DFT results

* ZrPdSn [F-43m]: r2SCAN meta-GGA average frequency weighted by the Zr partial VDOS 169 cm^-1, average frequency weighted by the Pd partial VDOS 150 cm^-1, average frequency weighted by the Sn partial VDOS 140 cm^-1
* Ba2ZnSc(BO3)3 [P-1]: r2SCAN meta-GGA average frequency weighted by the Ba partial VDOS 102 cm^-1, average frequency weighted by the Zn partial VDOS 178 cm^-1, average frequency weighted by the Sc partial VDOS 288 cm^-1, average frequency weighted by the B partial VDOS 895 cm^-1, average frequency weighted by the O partial VDOS 474 cm^-1
* Sr₂CuO₂Cl [R-3m]: r2SCAN meta-GGA average frequency weighted by the Sr partial VDOS 132 cm^-1, average frequency weighted by the Cu partial VDOS 170 cm^-1, average frequency weighted by the O partial VDOS 400 cm^-1, average frequency weighted by the Cl partial VDOS 141 cm^-1
* NaCa₂Al₂(PO₄)₂(OH)F₄·2H₂O [P2₁/m]: r2SCAN meta-GGA average frequency weighted by the F partial VDOS 327 cm^-1
* Sm2TiO5 [Pnma]: r2SCAN meta-GGA average frequency weighted by the Sm partial VDOS 140 cm^-1, average frequency weighted by the Ti partial VDOS 362 cm^-1, average frequency weighted by the O partial VDOS 419 cm^-1
* Sr₂MnO₄ [I4/mmm]: r2SCAN+U average frequency weighted by the Sr partial VDOS 153 cm^-1, average frequency weighted by the Mn partial VDOS 329 cm^-1, average frequency weighted by the O partial VDOS 394 cm^-1
* Ta₄Co₂N [Fd-3m]: r2SCAN meta-GGA average frequency weighted by the Ta partial VDOS 144 cm^-1, average frequency weighted by the Co partial VDOS 195 cm^-1, average frequency weighted by the N partial VDOS 554 cm^-1
* ScCo₂Sn [Fm-3m]: r2SCAN meta-GGA average frequency weighted by the Sc partial VDOS 243 cm^-1, average frequency weighted by the Co partial VDOS 180 cm^-1, average frequency weighted by the Sn partial VDOS 149 cm^-1